DFT results

formula & symmetry & functional & net magnetic moment [μB/atom] \\
\hline
tetragonal Sr$_{2}$HfMnO$_{6}$ & I4/m, #87 & DFT-r2SCAN & 0.30 \\